First-principles data

| Formula | System | Functional | Remark | Transition level above valence band of amorphous In2O3 (0/-1) [eV] |
|---|---|---|---|---|
| H interstitial near the amorphous HfO2/amorphous In2O3 interface | amorphous HfO2 layer, 5.4 Å away from interface 2, bonded to 1 oxygen when the charge is +1 and to 2 hafnium when it is -1 | r2SCAN | one site in one model; a metastable level in HSE06; the same calculation in HSE06 missed its lab check | 0.76 |